With hybrid DFT (HSE06), we obtain for ordered Mg0.8Cd0.2Se [P3m1] a computed minimum direct energy gap of 2.62 eV, a computed E_gap with SO coupling of 2.48 eV and a computed lowest direct bandgap including spin-orbit interaction of 2.48 eV. Calculations on Mn3Ti3Sb2O16 [P1] with r2SCAN+U yield a computed minimum direct energy gap of 1.10 eV and a computed E_gap with SO coupling of 1.02 eV. With GW (G₀W₀@r2SCAN), we obtain for stannous oxalate [C2/c] a computed minimum direct energy gap of 5.28 eV, a Z(VBM) of 0.80, a QP weight at the CBM of 0.80, a computed E_gap with SO coupling of 5.25 eV and a computed lowest direct bandgap including spin-orbit interaction of 5.27 eV. Calculations on tetradymite (Bi14S8Te13) with r2SCAN+rVV10 yield a computed minimum direct energy gap of 0.63 eV and a computed E_gap with SO coupling of 0.10 eV. With hybrid DFT (HSE06), we obtain for trichlorobiphenyl [P-1] a computed minimum direct energy gap of 4.19 eV and a computed E_gap with SO coupling of 3.92 eV. With hybrid DFT (HSE06), we obtain for Cl3EuFr [P4/mbm] a computed minimum direct energy gap of 2.91 eV and a computed E_gap with SO coupling of 2.61 eV. Calculations on AsCe2NO [P3m1] with DFT (r2SCAN) yield a computed minimum direct energy gap of 0.59 eV. Calculations on BaSb2Sr2 [P-3m1] with GW (G₀W₀@r2SCAN) yield a computed minimum direct energy gap of 2.43 eV, a Z(VBM) of 0.76, a QP weight at the CBM of 0.78, a computed E_gap with SO coupling of 1.99 eV and a computed lowest direct bandgap including spin-orbit interaction of 2.37 eV.